With rev-vdW-DF2, we obtain for an ordered monolayer of the thiol C7H8S (R-SH → RS* + ½ H2, R = benzyl) on bare Cu(111) (4.55 molecules per nm², 2 per cell) (remark: not checked against measurements; without the metal adatoms that real thiolates bind) a monolayer formation energy per molecule from the uncoated substrate and the vapor (negative values favorable) of -1.56 eV and a monolayer formation energy per unit area from the uncoated surface and the gas (negative if favourable) of -7.1 eV/nm².